Calculated properties

When pentakis(dimethylamido)tantalum adsorbed on a full inhibitor layer of aniline (bound by aniline → C6H6N* + ½ H2; 2.7 per nm²), less one molecule per cell, on bare W(110) (1.48 nm² cell) is calculated with r²SCAN+rVV10, the shortest distance from the molecule's H to the surface's W is 2.49 Å, the height of the precursor's Ta above the undisturbed layer's top heavy atom is 3.5 Å and the net Bader charge of the adsorbed molecule is -0.03 e.